Computed values

r²SCAN+rVV10 predicts that CaCdSb2 (space group P4/nmm) has a volume of 27.1 Å³ per atom.